Computed values

Formula, Symmetry, Functional, Lowest zone-center optical phonon frequency (negative if imaginary) [cm^-1]
hexagonal hydrogen chloride, P63mc, GGA-PBEsol, -230.0